When an O atom (bonded to 2 Ga and 1 Zn; 2.52 Å from the defect) at interstitial H (charge -1; as H on metal; nearest metals Ga at 1.7 Å, Zn at 1.7 Å, Ga at 2.5 Å, Zn at 2.7 Å and Ga at 3.0 Å) in amorphous oxide with a metal composition of In:Ga:Zn = 1:2:1 is calculated with HSE06 on r²SCAN geometries (remark: such values missed their lab check; a learned potential made the glass; usually not the lowest form at this charge; includes a lasting rearrangement of the glass), the quadrupole coupling C_Q of ¹⁷O is 4.82 MHz.
When the gas-phase dissociative ionization e⁻ + Si(OMe)4 → Si(OMe)3⁺ + OCH3 + 2 e⁻ is calculated with PBE0-D3(BJ)//ωB97X-D3(BJ) (remark: not checked against measurements), the thermochemical threshold energy at 0 K is 11.18 eV.
When adsorbed HF on Rh(111) with preadsorbed N at 6.0 atoms/nm² (1.01 nm² cell) is calculated with rev-vdW-DF2 (remark: the layer rearranges into a lower form than its reference), the net Bader charge on the adsorbate is -0.01 e, the work function change on adsorption is -0.17 eV and the highest harmonic wavenumber of the adsorbate is 3782 cm-1.
When the elementary step cyclo[CH(SiH₃)CHCHCHCH]* → cyclo[CH(SiH₂)CHCHCHCH]* + H* over Si-terminated RhSi(011) (MnP structure, lattice parameters b < a < c) is calculated with rev-vdW-DF2 (remark: the barrier may be too low, as DFT didn't follow the whole path; it probably has a faster way to split), the Si-H distance in the transition state (breaking bond) is 2.01 Å, the magnitude of the transition state's imaginary frequency (rigid slab) is 443 cm-1, the net Bader charge on the adsorbate in the transition state is -1.05 e and the zero-point correction to the forward barrier is -0.04 eV.